First-principles data

| Compound | Symmetry | Functional | Result |
|---|---|---|---|
| Zn5In2Te8 | I-4m2 | r2SCAN+rVV10 and r2SCAN | 11 component of the elastic stiffness tensor in Voigt notation 75.5 GPa; 12 component of the elastic stiffness tensor in Voigt notation 17.1 GPa; 13 component of the elastic stiffness tensor in Voigt notation 32.6 GPa; 33 component of the elastic stiffness tensor in Voigt notation 58.9 GPa; 44 component of the elastic stiffness tensor in Voigt notation 28.5 GPa; 66 component of the elastic stiffness tensor in Voigt notation 13.2 GPa |
| GaTaO4 | Pnc2 | r2SCAN | 11 component of the elastic stiffness tensor in Voigt notation 362 GPa; 12 component of the elastic stiffness tensor in Voigt notation 169 GPa; 13 component of the elastic stiffness tensor in Voigt notation 119 GPa; 22 component of the elastic stiffness tensor in Voigt notation 356 GPa; 23 component of the elastic stiffness tensor in Voigt notation 178 GPa; 33 component of the elastic stiffness tensor in Voigt notation 309 GPa |